Calculated properties

Ni13Co2 (space group P-1), (2-10)-oriented surface by RPBE (remark: on (2−10), next to Ni) -> dissociative adsorption barrier of gas-phase H2O (RPBE) 0.90 eV, DFT-RPBE H2O dissociation barrier relative to the adsorbed molecule 1.03 eV, H2O dissociation TS energy (RPBE) 0.903 eV, RPBE dissociative adsorption energy of H2O (adjacent fragments) -0.19 eV
GaCu2La2 (space group Immm), (001)-oriented surface by RPBE (remark: on (001), with the saddle 0.32 eV below the gas) -> dissociative adsorption barrier of gas-phase H2O (RPBE) 0.00 eV
vysotskite (palladium monosulfide) (space group P4_2/m), (121)-oriented surface by RPBE (remark: on (121), O next to Pd, H to S) -> dissociative adsorption barrier of gas-phase H2O (RPBE) 0.53 eV, DFT-RPBE H2O dissociation barrier relative to the adsorbed molecule 1.04 eV, H2O dissociation TS energy (RPBE) 0.525 eV, RPBE dissociative adsorption energy of H2O (adjacent fragments) 0.19 eV
CrB-type zirconium monosilicide, (111)-oriented surface by RPBE (remark: on (111), O next to Zr, H to Si and Zr) -> dissociative adsorption barrier of gas-phase H2O (RPBE) 0.00 eV, DFT-RPBE H2O dissociation barrier relative to the adsorbed molecule 0.56 eV, H2O dissociation TS energy (RPBE) 0.00 eV, RPBE dissociative adsorption energy of H2O (adjacent fragments) -0.88 eV
L12 Pt3Ti (space group Pm-3m), (111)-oriented surface by RPBE (remark: on (111), with the saddle 0.02 eV below the gas) -> dissociative adsorption barrier of gas-phase H2O (RPBE) 0.00 eV
MoTaB2 (space group Amm2), (111)-oriented surface by RPBE (remark: on the TaB side of (111), with the saddle 0.22 eV below the gas) -> dissociative adsorption barrier of gas-phase H2O (RPBE) 0.00 eV
Bi2NiTi4 (space group I4/mcm), (110)-oriented surface by RPBE (remark: on (110), with the saddle 0.08 eV below the gas) -> dissociative adsorption barrier of gas-phase H2O (RPBE) 0.00 eV
Ru4Al3B2 (space group P4/mmm), (100) surface by RPBE (remark: on (100), O next to Al, H to Ru) -> dissociative adsorption barrier of gas-phase H2O (RPBE) 0.37 eV, DFT-RPBE H2O dissociation barrier relative to the adsorbed molecule 0.78 eV, H2O dissociation TS energy (RPBE) 0.37 eV
Mo2SbS2 (space group P2_1/m), (10-1)-oriented surface by RPBE (remark: on (10−1), nearest to Mo and Sb) -> dissociative adsorption barrier of gas-phase H2O (RPBE) 1.21 eV, DFT-RPBE H2O dissociation barrier relative to the adsorbed molecule 1.49 eV, H2O dissociation TS energy (RPBE) 1.21 eV, RPBE dissociative adsorption energy of H2O (adjacent fragments) 0.66 eV
CoFe8 (space group I4/mmm), (110)-oriented surface by RPBE (remark: on the Fe side of (110), next to Fe) -> dissociative adsorption barrier of gas-phase H2O (RPBE) 0.52 eV, H2O dissociation TS energy (RPBE) 0.519 eV, RPBE dissociative adsorption energy of H2O (adjacent fragments) -1.16 eV
Ti3MgN4 (space group Cmmm), (201)-oriented surface by RPBE (remark: on (201), with the saddle 0.07 eV below the gas) -> dissociative adsorption barrier of gas-phase H2O (RPBE) 0.00 eV
AlZr4Ge7 (space group I-4m2), (001)-oriented surface by RPBE (remark: on the first side of (001), O next to Zr, H to Ge and Zr) -> dissociative adsorption barrier of gas-phase H2O (RPBE) 0.88 eV, DFT-RPBE H2O dissociation barrier relative to the adsorbed molecule 1.15 eV, H2O dissociation TS energy (RPBE) 0.88 eV
Ta2Se (space group C2/m), (001)-oriented surface by RPBE (remark: on (001), next to Ta) -> dissociative adsorption barrier of gas-phase H2O (RPBE) 0.50 eV, DFT-RPBE H2O dissociation barrier relative to the adsorbed molecule 0.83 eV, H2O dissociation TS energy (RPBE) 0.495 eV, RPBE dissociative adsorption energy of H2O (adjacent fragments) -0.81 eV
Nb2Se (space group C2/m), (001)-oriented surface by RPBE (remark: on (001), next to Nb) -> dissociative adsorption barrier of gas-phase H2O (RPBE) 0.78 eV, DFT-RPBE H2O dissociation barrier relative to the adsorbed molecule 1.08 eV, H2O dissociation TS energy (RPBE) 0.778 eV, RPBE dissociative adsorption energy of H2O (adjacent fragments) -0.30 eV
Ir3Ni7 (space group C2/m), (11-2)-oriented surface by RPBE (remark: on (11−2), O next to Ni, H to Ir) -> dissociative adsorption barrier of gas-phase H2O (RPBE) 0.68 eV, DFT-RPBE H2O dissociation barrier relative to the adsorbed molecule 0.80 eV, H2O dissociation TS energy (RPBE) 0.683 eV
Ti2GeC MAX phase (space group P63/mmc), (10-10) surface by RPBE (remark: on (10−10), O next to Ti, H to C and Ti) -> dissociative adsorption barrier of gas-phase H2O (RPBE) 0.02 eV, DFT-RPBE H2O dissociation barrier relative to the adsorbed molecule 0.49 eV, H2O dissociation TS energy (RPBE) 0.02 eV